Computed values

- CH3OH* → CH3* + OH* on PF3-precovered Rh(111) (3.0 PF3/nm²), periodic surface cell of 1.01 square nanometres: r²SCAN+rVV10//rev-vdW-DF2 (remark: the same calculation in rev-vdW-DF2 missed its lab check on clean surfaces' barriers; the slab's lower magnetic state isn't used) intrinsic activation energy of the surface step, from the adsorbed reactant 1.93 eV, transition-state energy relative to the separately adsorbed products 2.21 eV, ETS relative to the gas-phase reactant 0.98 eV, coverage-induced shift of the transition-state energy from its clean-surface value, both relative to the gas phase -0.12 eV
- elementary step CH3NCH2* + * → CH2NCH2* + H* on Ni2Al3(10-11) with Al termination: rev-vdW-DF2 (remark: this method missed its lab check) intrinsic activation energy of the surface step, from the adsorbed reactant 0.77 eV, ETS relative to the gas-phase reactant -1.76 eV
- the reaction Al(C2H5)3* → Al(C2H5)2* + C2H5* on Al/Ni-terminated NiAl(110) precovered with 2.4 dmap per nm², 1.64 nm² cell, dmap: 1-dimethylamino-2-propoxide: r²SCAN+rVV10//rev-vdW-DF2 (remark: the same calculation in rev-vdW-DF2 missed its lab check on clean surfaces' barriers; it may split as it lands; the layer has a lower arrangement that the search missed; the saddle has no imaginary mode on a rigid slab) intrinsic activation energy of the surface step, from the adsorbed reactant 0.56 eV
- reaction Ru(EtCp)(dmpd)* → Ru(EtCp)* + dmpd* on Ru(10-15), dmpd: 2,4-dimethylpentadienyl: rev-vdW-DF2 (remark: this method missed its lab check) intrinsic activation energy of the surface step, from the adsorbed reactant 0.19 eV, ETS relative to the gas-phase reactant -3.93 eV